Computed values

| crystal | symmetry | method | cell volume per atom [Å³ per atom] |
|---|---|---|---|
| NaBiCu<sub>2</sub>O<sub>4</sub> | No. 129 | r2SCAN+U | 14 |